We ran r2SCAN shifted to the HSE06 gap on CaZrWO6 [P-31c] and found that its onset of direct absorption at 1 per μm is 5.05 eV, its calculated onset above band gap is 0.03 eV, its onset of direct absorption at 10 per μm is 5.17 eV, its direct absorption at 589 nm is 0.00 per μm and its efficiency of an ideal solar cell 0.5 μm thick by direct absorption is 0.0 %.

When CsTlCu₂I₄ [I222] is calculated with r2SCAN+rVV10 shifted to the HSE06 gap, the onset of direct absorption at 1 per μm is 3.85 eV, the calculated onset above band gap is 0.07 eV, the onset of direct absorption at 10 per μm is 3.87 eV, the direct absorption at 589 nm is 0.00 per μm and the efficiency of an ideal solar cell 0.5 μm thick by direct absorption is 0.2 %.

When CeYBr₆ [C2/m] is calculated with r2SCAN+rVV10 shifted to the HSE06 gap, the onset of direct absorption at 1 per μm is 6.16 eV, the calculated onset above band gap is 1.87 eV, the onset of direct absorption at 10 per μm is 6.97 eV, the direct absorption at 589 nm is 0.00 per μm and the efficiency of an ideal solar cell 0.5 μm thick by direct absorption is 0.0 %.

We ran r2SCAN+U shifted to the HSE06 gap on stibivanite (VSb2O5) [C2/c] and found that its onset of direct absorption at 1 per μm is 3.69 eV, its calculated onset above band gap is 0.13 eV, its onset of direct absorption at 10 per μm is 4.72 eV, its direct absorption at 589 nm is 0.00 per μm and its efficiency of an ideal solar cell 0.5 μm thick by direct absorption is 0.6 %.

When FrGaH4 [P42/nmc] is calculated with r2SCAN shifted to the HSE06 gap, the onset of direct absorption at 1 per μm is 5.92 eV, the calculated onset above band gap is 0.17 eV, the onset of direct absorption at 10 per μm is 6.11 eV, the direct absorption at 589 nm is 0.00 per μm and the efficiency of an ideal solar cell 0.5 μm thick by direct absorption is 0.0 %.

We ran r2SCAN+rVV10 shifted to the HSE06 gap on CaAg₆Cl₈ [P3̄] and found that its onset of direct absorption at 1 per μm is 3.54 eV, its calculated onset above band gap is 0.33 eV, its onset of direct absorption at 10 per μm is 4.97 eV, its direct absorption at 589 nm is 0.00 per μm and its efficiency of an ideal solar cell 0.5 μm thick by direct absorption is 1.0 %.

When C18H13BrN2O2 [Pc] is calculated with r2SCAN+rVV10 shifted to the HSE06 gap, the onset of direct absorption at 1 per μm is 2.76 eV, the calculated onset above band gap is 0.10 eV, the onset of direct absorption at 10 per μm is 2.85 eV, the direct absorption at 589 nm is 0.00 per μm and the efficiency of an ideal solar cell 0.5 μm thick by direct absorption is 7.3 %.

When C₁₀H₁₆N₆O₄S [P1̄] is calculated with r2SCAN+rVV10 shifted to the HSE06 gap, the onset of direct absorption at 1 per μm is 5.04 eV, the calculated onset above band gap is 0.07 eV, the onset of direct absorption at 10 per μm is 5.15 eV, the direct absorption at 589 nm is 0.00 per μm and the efficiency of an ideal solar cell 0.5 μm thick by direct absorption is 0.0 %.

When RbPu₂F₇ [Cmmm] is calculated with r2SCAN shifted to the HSE06 gap, the onset of direct absorption at 1 per μm is 4.04 eV, the calculated onset above band gap is 0.31 eV, the onset of direct absorption at 10 per μm is 6.66 eV, the direct absorption at 589 nm is 0.00 per μm and the efficiency of an ideal solar cell 0.5 μm thick by direct absorption is 0.1 %.

We ran r2SCAN+rVV10 shifted to the HSE06 gap on C₃H₁₈N₃Na₃O₉S₃ [R3̄] and found that its onset of direct absorption at 1 per μm is 4.27 eV, its calculated onset above band gap is 0.07 eV, its onset of direct absorption at 10 per μm is 4.66 eV, its direct absorption at 589 nm is 0.00 per μm and its efficiency of an ideal solar cell 0.5 μm thick by direct absorption is 0.0 %.

We ran r2SCAN+rVV10 shifted to the HSE06 gap on C₁₆H₁₅N₃O₄ [P1̄] and found that its onset of direct absorption at 1 per μm is 3.28 eV, its calculated onset above band gap is 0.02 eV, its onset of direct absorption at 10 per μm is 3.39 eV, its direct absorption at 589 nm is 0.00 per μm and its efficiency of an ideal solar cell 0.5 μm thick by direct absorption is 2.2 %.

We ran r2SCAN shifted to the HSE06 gap on Ba6PtTi5O18 [P3m1] and found that its onset of direct absorption at 1 per μm is 3.75 eV, its calculated onset above band gap is 0.21 eV, its onset of direct absorption at 10 per μm is 4.32 eV, its direct absorption at 589 nm is 0.00 per μm and its efficiency of an ideal solar cell 0.5 μm thick by direct absorption is 0.4 %.

When C₁₂H₁₀Cl₂N₂S₂ [Cc] is calculated with r2SCAN+rVV10 shifted to the HSE06 gap, the onset of direct absorption at 1 per μm is 3.41 eV, the calculated onset above band gap is 0.02 eV, the onset of direct absorption at 10 per μm is 3.45 eV, the direct absorption at 589 nm is 0.00 per μm and the efficiency of an ideal solar cell 0.5 μm thick by direct absorption is 1.4 %.

We ran r2SCAN+rVV10 shifted to the HSE06 gap on NaCa₂Br₅ [Cmcm] and found that its onset of direct absorption at 1 per μm is 5.86 eV, its calculated onset above band gap is 0.33 eV, its onset of direct absorption at 10 per μm is 6.27 eV, its direct absorption at 589 nm is 0.00 per μm and its efficiency of an ideal solar cell 0.5 μm thick by direct absorption is 0.0 %.

We ran r2SCAN+rVV10 shifted to the HSE06 gap on C14H13N3O7 [P-1] and found that its onset of direct absorption at 1 per μm is 3.02 eV, its calculated onset above band gap is 0.03 eV, its onset of direct absorption at 10 per μm is 3.03 eV, its direct absorption at 589 nm is 0.00 per μm and its efficiency of an ideal solar cell 0.5 μm thick by direct absorption is 4.3 %.

We ran r2SCAN shifted to the HSE06 gap on polar Dion–Jacobson phase CsNdNb₂O₇ (remark: 4f levels left out) and found that its onset of direct absorption at 1 per μm is 4.24 eV, its calculated onset above band gap is 0.17 eV, its onset of direct absorption at 10 per μm is 5.23 eV, its direct absorption at 589 nm is 0.00 per μm and its efficiency of an ideal solar cell 0.5 μm thick by direct absorption is 0.0 %.

When COSCl₂ [P2₁/c] is calculated with r2SCAN+rVV10 shifted to the HSE06 gap, the onset of direct absorption at 1 per μm is 4.51 eV, the calculated onset above band gap is 0.22 eV, the onset of direct absorption at 10 per μm is 5.29 eV, the direct absorption at 589 nm is 0.00 per μm and the efficiency of an ideal solar cell 0.5 μm thick by direct absorption is 0.0 %.

When K₂Pd(OH)₆ [R3̄] is calculated with r2SCAN shifted to the HSE06 gap, the onset of direct absorption at 1 per μm is 4.09 eV, the calculated onset above band gap is 0.30 eV, the onset of direct absorption at 10 per μm is 4.94 eV, the direct absorption at 589 nm is 0.00 per μm and the efficiency of an ideal solar cell 0.5 μm thick by direct absorption is 0.0 %.

When CsCrGe₂Cl₈ [P3̄] is calculated with r2SCAN+U+rVV10 shifted to the HSE06 gap, the onset of direct absorption at 1 per μm is 3.27 eV, the calculated onset above band gap is 0.16 eV, the onset of direct absorption at 10 per μm is 4.31 eV, the direct absorption at 589 nm is 0.00 per μm and the efficiency of an ideal solar cell 0.5 μm thick by direct absorption is 1.8 %.

We ran r2SCAN+rVV10 shifted to the HSE06 gap on Rb₃CuTe₂ [R3̄c] and found that its onset of direct absorption at 1 per μm is 3.57 eV, its calculated onset above band gap is 0.77 eV, its onset of direct absorption at 10 per μm is 3.79 eV, its direct absorption at 589 nm is 0.00 per μm and its efficiency of an ideal solar cell 0.5 μm thick by direct absorption is 1.4 %.

We ran r2SCAN+rVV10 shifted to the HSE06 gap on C₁₈H₂₂N₄O₄ [P1̄] and found that its onset of direct absorption at 1 per μm is 3.27 eV, its calculated onset above band gap is 0.07 eV, its onset of direct absorption at 10 per μm is 4.06 eV, its direct absorption at 589 nm is 0.00 per μm and its efficiency of an ideal solar cell 0.5 μm thick by direct absorption is 1.5 %.

When barium tartrate [P2₁/c] is calculated with r2SCAN+rVV10 shifted to the HSE06 gap, the onset of direct absorption at 1 per μm is 6.51 eV, the calculated onset above band gap is 0.15 eV, the onset of direct absorption at 10 per μm is 7.23 eV, the direct absorption at 589 nm is 0.00 per μm and the efficiency of an ideal solar cell 0.5 μm thick by direct absorption is 0.0 %.

We ran r2SCAN shifted to the HSE06 gap on shimazakiite-4O (dicalcium diborate) and found that its onset of direct absorption at 1 per μm is 7.23 eV, its calculated onset above band gap is 0.68 eV, its onset of direct absorption at 10 per μm is 7.99 eV, its direct absorption at 589 nm is 0.00 per μm and its efficiency of an ideal solar cell 0.5 μm thick by direct absorption is 0.0 %.

When C₁₁H₁₆NO₅P [P2₁] is calculated with r2SCAN+rVV10 shifted to the HSE06 gap, the onset of direct absorption at 1 per μm is 5.44 eV, the calculated onset above band gap is 0.27 eV, the onset of direct absorption at 10 per μm is 5.52 eV, the direct absorption at 589 nm is 0.00 per μm and the efficiency of an ideal solar cell 0.5 μm thick by direct absorption is 0.0 %.